TaTi3 in Fm-3m, No. 225; PBE (remark: doubtful: the cell and its end members may not have kept one structure); ΔE_mix vs. Im-3m Ta and Im-3m Ti 13.20 meV per atom